compound & case & functional & remark & result \\
\hline
tetragonal P42/nmc HfO$_2$ with Sc and W substituting 12.5% and 6.25% of the cations, respectively & no applied stress, one SQS realization with cell contents Hf$_{26}$Sc$_4$W$_2$O$_{64}$ & r2SCAN & not checked against measurements; the tetragonal cell is distorted, and is tetragonal only on average & shortest edge of the pseudocubic cell 5.051 Å; middle edge of the pseudocubic cell 5.080 Å; longest edge of the pseudocubic cell 5.226 Å \\
germanium (100) surface in the 2×1 reconstruction with one hydrogen atom at each end of every dimer & etch step (*Ge)2(*GeH)Ge• + FNO(g) → (*Ge)2(*GeH)GeF + NO(g) (the dangling bond taking F from FNO), simulation cell of 1.28 nm² & rev-vdW-DF2//r2SCAN+rVV10 & not checked against measurements & reaction energy (from the separated reactants to the separated products) -1.62 eV; reaction energy (from the separated reactants to the adsorbed products, before desorption) -1.89 eV; desorption energy of the gaseous product 0.27 eV \\
splitting of surface-bound SiH into adsorbed hydrogen and silicon atoms on Rh(100) & - & rev-vdW-DF2 & this method missed its lab check; the saddle is mainly another motion than the bond's breaking & activation barrier from the adsorbed reactant 0.55 eV \\
first transition state in the wet etching of Sc$_2$O$_3$ by F⁻(aq), modeled as Sc-O bond breaking in the Sc(OH)$_2$(H$_2$O)-OSc(OH)$_2$(H$_2$O) cluster & 3 further explicit waters, etchant at 1 mol/L, a path on which the metal first binds the new group; at this point: Sc-F forms & ωB97M-V/SMD//B3LYP-D4 & - & Sc-F Wiberg bond order (forming bond) 0.11 \\
amorphous In-Ga-Zn oxide (In:Ga:Zn = 1:4:1) & O atom (neighbours Ga at 1.87 Å (which has 4 O), Ga at 1.89 Å (5 O), Ga at 2.14 Å (6 O)), defect-free, quenched sample 6 & r2SCAN ΔSCF & not checked against measurements; a learned potential made the glass & core-level O 1s binding-energy shift (relative to its element's mean in the defect-free film) -0.46 eV \\
hydroxylated wurtzite ZnO(10-10), with 3.0 terminal OH, 3.0 bridging OH and 3.0 H2O per nm² & surface Zn atom (bonded to 4 O, and to 2 O of the adsorbate; 1.2 Å below the adsorbate-free surface's top heavy atom) beside reacted acetylacetone (enol) (split into C5H7O2 (on Zn) and H (on O)), coverage 0.75 per nm² & PBEsol ΔSCF on r2SCAN+rVV10 geometries & its calibration, in a metal, may not carry over; other products may be lower & core-level Zn 2p3/2 binding energy (from the vacuum level of the adsorbate-free surface, calibrated to one measured line) 1025.59 eV \\
exit-channel complex of the protolysis MoCl$_4$F(g) + HF(g) → MoCl$_3$F$_2$(g) + HCl(g) & in the doublet electronic state & ωB97X-D3(BJ) & - & Mo-Cl distance (bond that the reaction breaks) 2.76 Å; Mo-Cl Mayer bond order (bond that the reaction breaks) 0.38; H-F distance (bond that the reaction breaks) 3.23 Å; H-F Mayer bond order (bond that the reaction breaks) 0.00; Mo-F distance (bond that the reaction forms) 1.81 Å; Mo-F Mayer bond order (bond that the reaction forms) 0.99 \\
a-Al$_2$SiO$_5$ & one Ne atom, at one cell's bottleneck, in a ring of 4 Al, 2 Si and 6 O atoms, centred 1.86 Å from the nearest atom of the undisturbed glass, closest contact Ne to O 2.25 Å & r2SCAN+rVV10 & a learned potential made the glass & length of the hop over the barrier 6.0 Å; largest net move of an atom of the glass in the hop over the barrier 0.5 Å; barrier of that single hop from its shallower side (at coarser settings) 0.21 eV; barrier of that single hop from its deeper side (at coarser settings) 1.21 eV \\